N6Zn [C2], -1.6% equibiaxial strain in (001) by DSH -> computed band gap 6.70 eV
Ta3Pd2Zn [P4mm] by MACE-MPA-0 (machine-learned potential) -> elastic constant C44 73.34 GPa, Poisson's ratio (Hill average) 0.380, longitudinal speed of sound in a polycrystal 4.110 km/s, transverse speed of sound in a polycrystal 1.808 km/s, elastic Debye temperature 239.6 K
Ag3FH2 [Immm], at a pressure of 1.5 GPa by TASK -> density of states within about 0.2 eV of the Fermi level 0.046 states/eV per atom
Hf2GeAs3 [P-4m2] by BEEF-vdW -> formation energy -0.65 eV/atom